Compound; Symmetry; Functional; Remark; Result
Co₂B(101) [I4/mcm] contact to CdS(110) [F4̄3m]; -; r2SCAN+rVV10 with HSE06 band edges; this method failed a lab check: a barrier's change between two metals on one substrate; "electron barrier 0.189 eV; hole barrier 1.92 eV"
Pb(111) on a SiO₂(0001) (quartz structure) substrate; -; r2SCAN+rVV10 with HSE06 band edges; -; electron barrier 1.98 eV
monolayer BiOI on ZrSiTe; -; r2SCAN+rVV10 with HSE06 band edges; this method failed a lab check: a barrier's change between two contacts, against spectra; "electron barrier 0.115 eV; hole barrier 1.94 eV"
cubic La₂O; Fd3̄m; r²SCAN; -; volume 26 Å³/atom
Rh(111) on a ZrO₂(210) (polar orthorhombic hafnia structure) substrate; -; r2SCAN+rVV10; this method failed a lab check: a work of adhesion's change between two substrates; "work of separation 1.38 J/m²; work of adhesion (at most twice the metal's surface energy) 1.38 J/m²; contact angle 119 degrees"
TiN(100) [Fm3̄m] contact to SnO₂(110) [P4₂/mnm]; -; r2SCAN+rVV10 with HSE06 band edges; this method failed a lab check: a barrier's change between two metals on one substrate; "electron barrier -0.658 eV; hole barrier 3.51 eV"
IrO₂(101) [P4₂/mnm] contact to MgF₂(101) [P4₂/mnm], lattice match 2; -; r2SCAN+rVV10 with HSE06 band edges; this method failed a lab check: a barrier's change between two metals on one substrate; "electron barrier 4.15 eV; hole barrier 5.48 eV"
InAsSb (Sb fraction 0.6875)/InAsSb (Sb fraction 0.5625) heterostructure on a (001) InAs₀.₃₁₂₅Sb₀.₆₈₇₅ substrate; -; HSE06 + SOC; a layer has next to no gap; "hole barrier from the first layer into the second 0.0479 eV; computed second layer's gap -0.0528 eV"
BAs(110) [F4̄3m] deposited on BaTiO₃(100) [P4mm], lattice match 3; -; r2SCAN+rVV10; -; "work of separation 0.447 J/m²; shortest distance across 2.83 Å; interface dipole -0.306 eV"
Fm-3m Ag(110) on F-43m TiCoSb(110), fit 3; -; r2SCAN+rVV10; -; "shortest distance across 2.58 Å; interface dipole -0.00123 eV"
I4/mmm Ba2ZnN2(101) on I4/mmm Pr2O2Te(101), fit 2; -; r2SCAN+rVV10; -; "work of separation 1.40 J/m²; shortest distance across 2.40 Å; interface dipole -1.22 eV"
In₀.₆₈₇₅Ga₀.₃₁₂₅As₀.₅₆₂₅Sb₀.₄₃₇₅/AlGaSb (Al fraction 0.1875) heterostructure on a (001) GaSb substrate; -; HSE06 + SOC; -; "electron barrier from the first layer into the second 0.767 eV; hole barrier from the first layer into the second -0.144 eV; computed first layer's gap 0.178 eV; computed second layer's gap 0.800 eV"
ZrS₃(001) [P2₁/m] deposited on BaTiO₃(100) [P4mm]; -; r2SCAN+rVV10; -; "work of separation 0.404 J/m²; shortest distance across 3.31 Å"
ZrS₃(001) [P2₁/m]/RbHoS₂(101̄4) [R3̄m]; -; r2SCAN+rVV10 with HSE06 band edges; 4f levels left out; "valence offset (film less substrate) -1.12 eV; conduction offset (film less substrate) -2.31 eV"
Ir(001) on a LaInO₃(100) (orthorhombic perovskite structure) substrate; -; r2SCAN+rVV10; -; spacing 1.54 Å
hexagonal SrNi₉P₅; P6₃/mmc; r²SCAN; -; work of adhesion to Cu(111) by r2SCAN 2.22 J/m²